Computed values

When an B interstitial at the metastable configuration of the coincidence-lattice interface between Al-terminated θ-CuAl2(001) and Ta-terminated WC-type TaN(0001) (most stable interstitial site that displaces no host atom, one solute atom per 1.08 nm², matched at 3:15 surface cells, rotated by 15°, TaN strained by 0.1% and -3.7%) is calculated with r²SCAN (remark: not checked against measurements; an idealized interface, with no sites tried inside the TaN; the clean interface may be only metastable), the ΔE_seg (bulk interstitial reference in CuAl2, negative = segregation favored) is -0.59 eV.
We ran ωB97M-V/C-PCM//B3LYP-D4 on breaking of the Y-O bond of Y(OH)2(H2O)-OSi(OH)3 by water in aqueous solution (a model cluster for yttrium silicate) (3 further explicit waters, in pure water, hydrolysis) (remark: this method missed its lab check; the change with temperature is unreliable; the metal has fewer neighbors than in many solids, so may react far more easily than its film; the metal may hold too few waters; ωB97M-V's barriers on metals are below measured ones; forms with a further bridge, which can be much lower, were left out) and found that its log10 k (Eyring, per bond, k in s⁻¹, 80 °C, pure water) is 7.2 and its log10 k (Eyring, per bond, k in s⁻¹, 160 °C, pure water) is 8.3.
When one S atom filling a single Si vacancy 1.9 Å beneath the Co/Si-terminated (110) facet of CoSi2 is calculated with RPBE on rescaled rev-vdW-DF2 geometries (remark: the same calculation in rev-vdW-DF2 missed its lab check on pure metals), the substitution energy of S for Si (S referenced to gas-phase H2S minus H2, Si to solid Si) is 1.50 eV and the segregation energy relative to the equivalent site 3.8 Å below the surface (negative if this site is favored) is 0.15 eV.
We ran r²SCAN on a Zn atom (bonded to 5 O; 3.87 Å from the defect) at an O vacancy holding one H (charge +1; as H on metal; the missing O was bonded to 4 Zn; nearest metals Zn at 1.8 Å, Zn at 1.8 Å, Zn at 2.0 Å, Zn at 2.4 Å and Zn at 3.1 Å) in a-In-Zn-O (cation ratio In:Zn = 1:2) (remark: such values missed their lab check; a learned potential made the glass) and found that its electric quadrupole interaction constant C_Q(⁶⁷Zn) is -11.8 MHz and its asymmetry parameter of the nuclear quadrupole interaction is 0.46.